Simulation summary

formula  system  functional  remark  result
a-SiO2 with a surface OH coverage of 4.1 per nm²  reaction O-H* + Ta(NtBu)(NMe2)3 → O-Ta(NtBu)(NMe2)2* + HNMe2 (Ta(NtBu)(NMe2)3 = (tert-butylimido)tris(dimethylamido)tantalum), supercell area 1.45 nm², p_gas = 10 Pa  transition-state theory on ωB97M-V//r2SCAN+rVV10  not checked against measurements; one patch of a glass that a learned potential made; the slab has a lower form  Arrhenius-form activation energy for release of the gaseous product from the surface at 250 °C 0.67 eV; log10 of the rate coefficient for desorption of the gaseous product in s⁻¹ at 250 °C 11.8
OH⁻ formation from gaseous ZrCl(OH)3 by electron-induced ion-pair dissociation, leaving ZrCl(OH)2⁺  -  PBE0-D3(BJ)//ωB97X-D3(BJ)  not checked against measurements  thermochemical reaction threshold ΔE(0 K) 10.51 eV
4H-CSi  sulfur-on-silicon substitution (SSi), at a cubic (k) Si lattice site, total spin moment 1 μB in the +1 charge state and 0 μB in the 0 charge state  DFT-HSE06  the same atoms are lower as another defect; such barriers missed their lab check, and real ones can be far lower  classical electron capture barrier at charge +1 from the configuration coordinate diagram 0.19 eV; Marcus barrier for conduction-band electron capture by the +1 charge state 0.15 eV; classical thermal barrier for hole capture from the 1D configuration-coordinate model, starting charge state 0 1.96 eV; Marcus barrier for valence-band hole capture by the 0 charge state 1.79 eV
bare W(110)  H2O adsorbed on a full inhibitor layer of hexanethiol (bound by HexSH → C6H13S* + ½ H2; 6.1 per nm²), 1.48 nm² cell, gas at 10 Pa  transition-state theory on r2SCAN+rVV10  this method missed its lab check on layers' densities and losses; includes a rearrangement of the surface; the reference surface relaxed to a lower form  log10 of the equilibrium fractional coverage of the molecular (non-dissociated) precursor state at 250 °C, ignoring its reactions -10.7